Simulation summary

| Crystal | Symmetry | System | observed | Theory | Remark | Result |
|---|---|---|---|---|---|---|
| L12 Cu<sub>3</sub>Au | - | - | - | PBE | doubtful | average Fermi velocity 8.376 10⁵ m/s |
| D022 zirconium trialuminide | I4/mmm | same cell size and shape as ZrGa<sub>3</sub> | - | SCAN | doubtful | average Fermi velocity 6.811 10⁵ m/s |
| Bi<sub>3</sub>Au | P4/mmm | - | - | PBE | doubtful | average Fermi velocity 10.87 10⁵ m/s |
| tungsten triselenide | Pm-3m | - | - | PBE | doubtful | average Fermi velocity 5.441 10⁵ m/s |
| rock-salt HfN | Fm-3m | - | - | WC | doubtful | average Fermi velocity 11.09 10⁵ m/s |
| NiPdCoFe | Pmmm | - | - | PBE | - | average Fermi velocity 3.425 10⁵ m/s; spin polarization near E<sub>F</sub> -59.95 %; maximum local spin moment 2.924 μB |
| TaMoN<sub>2</sub> | P4/mmm | - | - | PBE | - | average Fermi velocity 5.913 10⁵ m/s |
| In<sub>2</sub>NAs | P3m1 | - | - | PBE | doubtful | average Fermi velocity 3.728 10⁵ m/s |
| FeCo | R-3m | - | FeCo (CuZn type, Pm-3m): ordered moment = 3 μB (for Fe, ordered state) | PBEsol | - | average Fermi velocity 2.713 10⁵ m/s; maximum local spin moment 2.359 μB |
| CsCl-type RhAl | - | same cell size and shape as MnRh | - | PBE | doubtful | average Fermi velocity 4.795 10⁵ m/s |
| dyscrasite (Ag<sub>3</sub>Sb) | Pmm2 | -2% biaxial strain parallel to (100) | - | r2SCAN | doubtful | average Fermi velocity 9.549 10⁵ m/s; E<sub>strained</sub> − E<sub>unstrained</sub> 3.472 meV/atom |
| PtCu3 | Pm-3m | - | - | LDA | doubtful | average Fermi velocity 6.331 10⁵ m/s |
| Al<sub>2</sub>Ni | P-3m1 | [0001] axis strained by -2.4%, remaining dimensions unchanged | - | rev-vdW-DF2 | doubtful | average Fermi velocity 5.904 10⁵ m/s |
| AgTe2Se | I4/mmm | -4.5% uniaxial strain along [001] | - | SCAN | - | average Fermi velocity 7.362 10⁵ m/s; uniaxial stress (tension positive) -3.768 GPa |
| CuAl2 | I4/mmm | - | - | r2SCAN+rVV10 | doubtful | average Fermi velocity 10.52 10⁵ m/s |
| Cu<sub>2</sub>NBr | C2 | - | - | revPBE+D3(BJ) | - | average Fermi velocity 2.117 10⁵ m/s |